Simulation summary

Al_Hf in the TiN(001)/m-HfO2(010)/TiN(001) stack with 3.7 excess O per nm², distance to the outermost electrode plane 3.3 Å, interface 1, in HfO2 (monoclinic), coordination 6 O, sheet density 9.4×10¹³ cm⁻² by DFT-HSE06 (remark: one site in one model; a hybrid's energy for a metal is a doubtful reference; not checked against measurements) -> E_f at the electrode Fermi level, relative to fcc Al and hcp Hf 1.49 eV
O vacancy in a stack of amorphous HfO2 sandwiched between W(110) electrodes, with an excess of 6.2 O per nm², in a-HfO2, 4.0 Å from the outermost atomic plane of the electrode at interface 1, coordinated by 4 Hf, 8.8×10¹³ cm⁻² by DFT-HSE06 (remark: one site in one model; only metastable here; includes a wider rearrangement of the stack; not checked against measurements) -> formation energy with E_F at the electrode Fermi level, relative to O2 molecules 6.21 eV, ΔE(O at this site → O interstitial inside the metal electrode), negative if downhill 6.79 eV, energy to move O from this site to the nearer interface (negative if favorable) 2.47 eV
interstitial boron in a stack of amorphous Al2O3 sandwiched between Mo(110) electrodes, distance to the outermost electrode plane 1.6 Å, interface 1, sheet density 8.9×10¹³ cm⁻² by DFT-PBEsol (remark: one site in one model; includes a wider rearrangement of the stack; not checked against measurements) -> formation energy at the electrode's Fermi level (against α-rhombohedral B) -0.33 eV
interstitial O in a stack of monoclinic ZrO2(010) between TiN(001) electrodes, 4.1 Å inside the electrode from interface 1, 9.2×10¹³ per cm² by LAK (remark: one site in one model; the defect moves or rebonds away from this site; only metastable here; not checked against measurements) -> formation energy with E_F at the electrode Fermi level, relative to O2 molecules 1.64 eV
Y on Hf's site in a stack of monoclinic HfO2(001) between Ti3AlC(001) electrodes, distance 2.9 Å to the electrode's outermost atomic plane, interface 1, bonds to 6 O, 7.5×10¹³ cm⁻² by DFT-PBEsol (remark: one site in one model; not checked against measurements) -> formation energy at the electrode's Fermi level (against hcp Y and hcp Hf) -1.36 eV
Mg substituting for Hf in an orthorhombic Hf0.5Zr0.5O2 capacitor with TiN(111) electrodes and 5.6 additional O atoms per nm², distance 3.0 Å to the electrode's outermost atomic plane, interface 1, bonds to 7 O, 6.3×10¹³ cm⁻² by DFT-PBEsol (remark: one site in one model; not checked against measurements) -> formation energy at the electrode's Fermi level (against hcp Mg and hcp Hf) -0.21 eV